Computed values

compound & symmetry & case & functional & remark & result \\
\hline
Pt-Ag-Cu compound PtAgCu$_{6}$ & No. 123 & - & r2SCAN+SOC & - & density of states N(E) averaged over approximately E$_{F}$ ± 0.4 eV 0.277 states/eV per atom \\
Ta2WMoP4 & P-6m2, no. 187 & neutral interstitial H, 32-atom cell & HSE06 hybrid DFT & - & density of states N(E) averaged over approximately E$_{F}$ ± 0.4 eV 0.354 states/eV per atom \\
Sr2Au3CuGa4 & C222 & - & HSE06 hybrid DFT & - & density of states N(E) averaged over approximately E$_{F}$ ± 0.4 eV 0.394 states/eV per atom \\
Pt-Ag-In compound Pt$_{6}$AgIn & No. 123 & - & HSE06 hybrid DFT & - & density of states N(E) averaged over approximately E$_{F}$ ± 0.4 eV 0.652 states/eV per atom \\
Fe-Co compound FeCo$_{9}$ & No. 187 & - & HISS & doubtful: the cell isn't fully relaxed & density of states N(E) averaged over approximately E$_{F}$ ± 0.4 eV 0.333 states/eV per atom; degree of spin polarisation around E$_{F}$ -35.16 %; largest local magnetic moment (spin contribution) 3.203 μB \\
Ta2NbWS8 & P-6m2 & - & rVV10 & - & density of states N(E) averaged over approximately E$_{F}$ ± 0.4 eV 0.516 states/eV per atom \\
ordered In$_{0.875}$Al$_{0.125}$ & No. 225 & - & DFT (PBEsol) & doubtful & density of states N(E) averaged over approximately E$_{F}$ ± 0.4 eV 0.571 states/eV per atom \\
PdTeI & No. 131 & - & r2SCAN+SOC & doubtful & density of states N(E) averaged over approximately E$_{F}$ ± 0.4 eV 0.361 states/eV per atom \\
Ir$_{3}$Ge (iridium germanide) & No. 140 & - & HSE06 hybrid DFT & - & density of states N(E) averaged over approximately E$_{F}$ ± 0.4 eV 0.406 states/eV per atom \\
Sc$_{2}$Hf$_{3}$NbN$_{6}$ (scandium hafnium niobium nitride) & No. 12 & neutral antisite Sc on the Hf sublattice (site 2 of 2), supercell size: 36 atoms & HISS & - & density of states N(E) averaged over approximately E$_{F}$ ± 0.4 eV 0.203 states/eV per atom \\
Cd2ZrScBi2 & P-4m2 & - & r2SCAN meta-GGA & - & density of states N(E) averaged over approximately E$_{F}$ ± 0.4 eV 0.569 states/eV per atom; enthalpy of mixing ΔH$_{mix}$ from the P4/nmm end members CdScBi and CdZrBi 34.17 meV per atom \\
HgGeTe & No. 156 & Ga dopant on a Hg site, Ga doping level: 25% & rVV10 & - & density of states N(E) averaged over approximately E$_{F}$ ± 0.4 eV 0.313 states/eV per atom \\
Nb5Sn & C2/m & - & vdW-DF2 & - & density of states N(E) averaged over approximately E$_{F}$ ± 0.4 eV 0.942 states/eV per atom \\
SnWS$_{2}$Te$_{2}$ & No. 1 & - & r2SCAN+D3(BJ) & - & density of states N(E) averaged over approximately E$_{F}$ ± 0.4 eV 0.289 states/eV per atom \\
Nb-W compound NbW$_{3}$ & No. 131 & Mn dopant on a Nb site, 1 out of 8 & HSE12s & - & density of states N(E) averaged over approximately E$_{F}$ ± 0.4 eV 0.493 states/eV per atom \\
FeRhNi6 & P-6m2 & neutral Fe-on-Ni antisite (site 2 of 2), 24-atom cell & DFT (PBEsol) & - & density of states N(E) averaged over approximately E$_{F}$ ± 0.4 eV 1.162 states/eV per atom; degree of spin polarisation around E$_{F}$ -47.98 %; net spin magnetisation per cell 24.48 μB; largest local magnetic moment (spin contribution) 2.931 μB \\